Calculated properties

When OH⁻-mediated In–As bond scission in the InAs model cluster In(OH)₂(H₂O)-AsH₂ in water (1 extra explicit H2O, 1 M etchant, hydrolysis) is calculated with r2SCAN-D4/SMD//B3LYP-D4 (remark: this method missed its lab check; the change with temperature is unreliable; the metal has fewer neighbors than in many solids, so may react far more easily than its film; the metal may hold too few waters; with so few waters the barrier may be far off; ωB97M-V's barriers on metals are below measured ones), the log10 of the Eyring rate per bond in s⁻¹ (80 °C, 1 mol/L of etchant) is -2.5. When the aqueous cleavage of the Si-Cl bond of Si(SiH3)3-Cl (a cluster model of silicon after a halogen's etch) by HF (4 further explicit waters, etchant at 1 mol/L, associative path) is calculated with ωB97M-V/C-PCM//B3LYP-D4 (remark: this method missed its lab check; the change with temperature is unreliable), the log10 of the Eyring rate per bond in s⁻¹ (80 °C, 1 mol/L of etchant) is 4.2. We ran PBE0-D3(BJ)/SMD//B3LYP-D4 on water attack on cluster-modeled SiO₂ (SiF₃-OSiH₃) with Si-O bond rupture in aqueous solution (1 M etchant, no further explicit water, associative path) (remark: this method missed its lab check; the change with temperature is unreliable) and found that its log10 of the Eyring rate per bond in s⁻¹ (80 °C, in pure water) is -3.9 and its log10 of the Eyring rate per bond in s⁻¹ (160 °C, in pure water) is -1.6. We ran ωB97M-V/C-PCM//B3LYP-D4 on the aqueous cleavage of the Si-O bond of Si-OH at a corner of the cube Si8O12, whose other corners bear H (a cluster model of SiO2) by acid hydrolysis with H3O⁺ (plus 3 explicit H2O, etchant conc. 1 M, proceeding associatively) (remark: this method missed its lab check; the change with temperature is unreliable; probably too high, as the hydronium must stay beside the bond) and found that its log10 of the Eyring rate per bond in s⁻¹ (80 °C, 1 mol/L of etchant) is -2.5 and its log10 of the Eyring rate per bond in s⁻¹ (160 °C, 1 mol/L of etchant) is -1.5. We ran ωB97M-V/C-PCM//B3LYP-D4 on H₂O₂-mediated cleavage of the Ge–N bond in aqueous solution (O–O bond preserved, oxidised germanium nitride surface modelled as a GeF₃-NH₂ cluster) (plus 3 explicit H2O, etchant conc. 1 M, proceeding associatively) (remark: this method missed its lab check; the change with temperature is unreliable) and found that its log10 of the Eyring rate per bond in s⁻¹ (80 °C, 1 mol/L of etchant) is -0.2. When the cleavage of the Mo–O bond by aqueous F⁻ in the MoO₂(OH)-OMoO₂OH cluster model of MoO₃ (4 additional explicit H₂O, etchant at 1 mol L⁻¹, path starting with binding of the new group at the metal center) is calculated with ωB97M-V/C-PCM//B3LYP-D4 (remark: this method missed its lab check; the change with temperature is unreliable; the metal has fewer neighbors than in many solids, so may react far more easily than its film; the metal may hold too few waters; ωB97M-V's barriers on metals are below measured ones; forms with a further bridge, which can be much lower, were left out), the log10 of the Eyring rate per bond in s⁻¹ (80 °C, 1 mol/L of etchant) is 5.6. We ran LC-ωPBE-D3(BJ)/SMD//B3LYP-D4 on acid hydrolysis of the Cd–Te bond in the CdTe cluster model Cd(OH)(H₂O)₂-TeH by aqueous H₃O⁺ (microsolvated by 3 additional H2O, c(etchant) = 1 mol/L, bond hydrolysis) (remark: this method missed its lab check; the change with temperature is unreliable; the metal has fewer neighbors than in many solids, so may react far more easily than its film; the metal may hold too few waters; ωB97M-V's barriers on metals are below measured ones) and found that its log10 of the Eyring rate per bond in s⁻¹ (80 °C, 1 mol/L of etchant) is 5.8 and its log10 of the Eyring rate per bond in s⁻¹ (160 °C, 1 mol/L of etchant) is 7.6. We ran LC-ωPBE-D3(BJ)/SMD//B3LYP-D4 on Zr–N bond cleavage in ZrF₃-NHZr(OH)₃ (a cluster model of the oxidized zirconium nitride surface) by F⁻ in aqueous solution (3 additional explicit H₂O, etchant at 1 mol L⁻¹, path starting with binding of the new group at the metal center) (remark: this method missed its lab check; the metal has fewer neighbors than in many solids, so may react far more easily than its film; the metal may hold too few waters; ωB97M-V's barriers on metals are below measured ones; forms with a further bridge, which can be much lower, were left out) and found that its log10 of the Eyring rate per bond in s⁻¹ (25 °C, 1 mol/L of etchant) is -1.5. When the aqueous cleavage of the Si-As bond of SiH2(OH)-AsH2 (a cluster model of arsenic-doped silicon) by water (helped by H3PO4) (explicit solvation by 3 extra waters, 1 molar etchant, direct channel, not via an adduct) is calculated with ωB97M-V/C-PCM//B3LYP-D4 (remark: this method missed its lab check; the change with temperature is unreliable), the log10 of the Eyring rate per bond in s⁻¹ (80 °C, 1 mol/L of etchant) is -3.1 and the log10 of the Eyring rate per bond in s⁻¹ (160 °C, 1 mol/L of etchant) is -1.9. We ran ωB97M-V/C-PCM//B3LYP-D4 on the aqueous cleavage of the Si-N bond of Si(SiH3)3-NHSiH3 (a cluster model of silicon-rich nitride) by HF2⁻ (3 further explicit waters, etchant at 1 mol/L, associative path) (remark: this method missed its lab check; the change with temperature is unreliable; ωB97M-V's Si-N barriers are far below those from measured etch rates) and found that its log10 of the Eyring rate per bond in s⁻¹ (80 °C, 1 mol/L of etchant) is 3.6. We ran r2SCAN-D4/SMD//B3LYP-D4 on the aqueous cleavage of the Si-Ge bond of SiH(OH)2-GeH3 (a cluster model of SiGe) by OH⁻ with N(CH3)4⁺ (3 further explicit waters, etchant at 1 mol/L, its parts already together, associative path) (remark: this method missed its lab check; the change with temperature is unreliable; ωB97M-V's barriers for Ge and SiGe are far above those from measured etch rates) and found that its log10 of the Eyring rate per bond in s⁻¹ (80 °C, 1 mol/L of preassociated etchant) is 6.0. When water attack on cluster-modeled GeO₂ (Ge(OGeH₃)₂(OH)-OGeH₃) with Ge-O bond rupture in aqueous solution (associative reaction in pure water with 3 more waters included explicitly) is calculated with ωB97M-V/C-PCM//B3LYP-D4 (remark: this method missed its lab check; the change with temperature is unreliable), the log10 of the Eyring rate per bond in s⁻¹ (80 °C, in pure water) is 2.3 and the log10 of the Eyring rate per bond in s⁻¹ (160 °C, in pure water) is 2.4. When H₃PO₄-induced Ti–O bond scission in Ti(OSiH₃)₂(OH)-OSiH₃ (a cluster representing titanium silicate) in water (3 additional explicit H₂O, etchant at 1 mol L⁻¹, path starting with binding of the new group at the metal center) is calculated with PBE0-D3(BJ)/SMD//B3LYP-D4 (remark: this method missed its lab check; the change with temperature is unreliable; rough, as its top isn't a saddle; the metal has fewer neighbors than in many solids, so may react far more easily than its film; the metal may hold too few waters; ωB97M-V's barriers on metals are below measured ones; forms with a further bridge, which can be much lower, were left out), the log10 of the Eyring rate per bond in s⁻¹ (80 °C, 1 mol/L of etchant) is 7.3 and the log10 of the Eyring rate per bond in s⁻¹ (160 °C, 1 mol/L of etchant) is 6.1. We ran LC-ωPBE-D3(BJ)/SMD//B3LYP-D4 on OH⁻-mediated Ge–O bond scission in the GeO₂ model cluster Ge(OH)₃-OGe(OH)₃ in water (plus 4 explicit H2O, etchant conc. 1 M, proceeding associatively) (remark: this method missed its lab check; the change with temperature is unreliable) and found that its log10 of the Eyring rate per bond in s⁻¹ (80 °C, 1 mol/L of etchant) is 7.4. When aqueous-phase Si–O bond scission by H₃PO₄ + H₃O⁺ in the SiO₂ model cluster Si(OH)₃-OSi(OH)₃ (associative reaction path, 1 M etchant as a preformed complex, 3 added explicit waters) is calculated with r2SCAN-D4/SMD//B3LYP-D4 (remark: this method missed its lab check; the change with temperature is unreliable), the log10 of the Eyring rate per bond in s⁻¹ (80 °C, 1 mol/L of preassociated etchant) is 1.9 and the log10 of the Eyring rate per bond in s⁻¹ (160 °C, 1 mol/L of preassociated etchant) is 1.6. We ran r2SCAN-D4/SMD//B3LYP-D4 on the aqueous cleavage of the Si-C bond of Si(OH)F2-CH2SiH3 (a cluster model of SiC or SiCO) by F⁻ with NH4⁺ (3 further explicit waters, etchant at 1 mol/L, its parts already together, associative path) (remark: this method missed its lab check; the change with temperature is unreliable; B3LYP-D4 and ωB97M-V disagree, so the saddle may be misplaced) and found that its log10 of the Eyring rate per bond in s⁻¹ (80 °C, 1 mol/L of preassociated etchant) is -6.9. We ran DLPNO-CCSD(T)/CBS//B3LYP-D4 plus ωB97M-V/SMD solvation on the aqueous cleavage of the Si-C bond of SiF3-CH2NH2 (a cluster model of a low-k film, as made or after a plasma) by HF2⁻ (3 further explicit waters, etchant at 1 mol/L, associative path) (remark: this method missed its lab check; the change with temperature is unreliable) and found that its log10 of the Eyring rate per bond in s⁻¹ (80 °C, 1 mol/L of etchant) is -5.3. When the aqueous cleavage of the In-P bond of In(OH)2(H2O)-PH2 (a cluster model of InP) by water (4 further explicit waters, in pure water, hydrolysis) is calculated with PBE0-D3(BJ)/SMD//B3LYP-D4 (remark: this method missed its lab check; the change with temperature is unreliable; the metal has fewer neighbors than in many solids, so may react far more easily than its film; the metal may hold too few waters; ωB97M-V's barriers on metals are below measured ones), the log10 of the Eyring rate per bond in s⁻¹ (80 °C, in pure water) is 0.8 and the log10 of the Eyring rate per bond in s⁻¹ (160 °C, in pure water) is 0.9. We ran ωB97M-V/C-PCM//B3LYP-D4 on the hydrolysis of the Ge-Ge bond in GeH₂(GeH₃)-GeH₃ (a cluster model of germanium) in aqueous solution (microsolvated by 6 additional waters, in pure water, direct adduct-free channel) (remark: this method missed its lab check; the change with temperature is unreliable; rough, as its top isn't a saddle; ωB97M-V's barriers for Ge and SiGe are far above those from measured etch rates) and found that its log10 of the Eyring rate per bond in s⁻¹ (80 °C, in pure water) is -14.8 and its log10 of the Eyring rate per bond in s⁻¹ (160 °C, in pure water) is -11.3. When the wet chemical oxidation of the Si-Ge bond in SiGe (cluster model SiH₂(GeH₃)-GeH₃) by HO₂⁻ in water (1 further explicit water, etchant at 1 mol/L, multistep oxidation) is calculated with LC-ωPBE-D3(BJ)/SMD//B3LYP-D4 (remark: this method missed its lab check; the change with temperature is unreliable; with so few waters the barrier may be far off; ωB97M-V's barriers for Ge and SiGe are far above those from measured etch rates), the log10 of the Eyring rate per bond in s⁻¹ (80 °C, 1 mol/L of etchant) is 2.3. We ran DLPNO-CCSD(T)/CBS//B3LYP-D4 plus ωB97M-V/SMD solvation on acid hydrolysis of the Si–O bond in the SiO₂ cluster model Si(OSiH₃)₂F-OSiH₃ by aqueous H₃O⁺ (plus 3 explicit H2O, etchant conc. 1 M, proceeding associatively) (remark: this method missed its lab check; the change with temperature is unreliable; probably too high, as the hydronium must stay beside the bond) and found that its log10 of the Eyring rate per bond in s⁻¹ (80 °C, 1 mol/L of etchant) is -4.3 and its log10 of the Eyring rate per bond in s⁻¹ (160 °C, 1 mol/L of etchant) is -3.2. We ran PBE0-D3(BJ)/SMD//B3LYP-D4 on the aqueous cleavage of the Ge-Si bond of GeH2-Si on an edge of a ten-atom cage cut from silicon and capped with H, as on a (100) face, with Si elsewhere (a cluster model of SiGe) by water (microsolvated by 3 additional waters, in pure water, direct adduct-free channel) (remark: this method missed its lab check; the change with temperature is unreliable; rough, as its top isn't a saddle; ωB97M-V's barriers for Ge and SiGe are far above those from measured etch rates) and found that its log10 of the Eyring rate per bond in s⁻¹ (80 °C, in pure water) is -14.6 and its log10 of the Eyring rate per bond in s⁻¹ (160 °C, in pure water) is -11.0.